Calculated properties

crystal, space group, system, theory, remark, electron affinity [eV], measured
monoclinic Sb4Se3Te3, No. 12, "(010) face, d_slab = 6.2 Å", PBEsol, doubtful: the cell's symmetry or starting geometry may have kept it from a lower structure, 4.74, -
α-copper indium selenide, -, "(110) face, d_slab = 4.1 Å", PBE, -, 3.66, CuInSe2 (I-42d): electron affinity 4.58 eV